First-principles data

Within r2SCAN meta-GGA, CaMgCd2O4 (#31) is found to have a static dielectric constant of 8.0.
Within Boltzmann equation in PET-MAD, on a structure that the potential relaxed and DFT didn't, Rb4Zn6Ga4SnBi8Sb4 (#121) (temperature: 300) is found to have a mean lattice thermal conductivity at 300 K by the Boltzmann equation in a learned potential of 0.74 W/(m K), a lattice thermal conductivity in its best direction at 300 K by the Boltzmann equation in a learned potential of 0.83 W/(m K), a lattice thermal conductivity in its worst direction at 300 K by the Boltzmann equation in a learned potential of 0.69 W/(m K), a ratio of the best direction's lattice thermal conductivity to the worst's at 300 K by the Boltzmann equation in a learned potential of 1.20, a mean lattice thermal conductivity with one isotope of each element at 300 K by the Boltzmann equation in a learned potential of 0.74 W/(m K) and a mean width of the phonons, as a share of their frequency, at 300 K by the Boltzmann equation in a learned potential of 3.04 %.
RhPtSi (#129) was studied in r2SCAN meta-GGA, where its magnetic moment equals 0.00 μB per atom.
Ag2GeCl6 (#162) was studied in HSE06 hybrid DFT, where its calculated band gap equals 1.19 eV.
Within DFT (PBEsol), ScRu2Sb (#225) is found to have a shear modulus of 113 GPa and a Young's modulus of 285 GPa.
Mg2Pt3O8 (#160) was studied in DD-r²SCANH with spin-orbit coupling, where its calculated band gap equals 3.61 eV.
Within r²SCAN+U, perovskite-type CdVO3 is found to have a lowest optical vibration at Γ of 73 cm⁻¹.
Within r2SCAN meta-GGA, RhTe3 (Im-3) is found to have a shear modulus of 17 GPa and a Young's modulus of 48 GPa.
Zr2BeGeTe (#187) was studied in r²SCAN+rVV10, where its density equals 6.98 g/cm³, its energy above competing phases equals -13 meV/atom, its cohesive energy equals 5.37 eV/atom and its states at Fermi level equals 0.26 per eV per atom.
La2HPO2 (#8) was studied in r²SCAN+D4, where its calculated least direct gap equals 1.74 eV.
Within r²SCAN+rVV10, CuAu-I ordered InGaAs2 (#115) is found to have a density of 5.50 g/cm³, an energy above competing phases of 23 meV/atom and a cohesive energy of 3.33 eV/atom.
Mg2Ni4SnSb (#123) was studied in DFT (PBEsol), where its volume equals 14.1 Å³ per atom.